Computed values

CeCoIn5 in P4/mmm by rVV10 → net magnetic moment μ 0.10 μ_B/atom